First-principles data

Stillinger-Weber (force field) run on WSSe, two-dimensional (2D) nanosheet, strained -1.5% along both in-plane axes finished: lowest optical-branch frequency at the BZ center (negative for an imaginary mode) = 201.9 1/cm
LDA run on Cr2BiBr2I (space group Pmm2) finished: lowest optical-branch frequency at the BZ center (negative for an imaginary mode) = 47.06 1/cm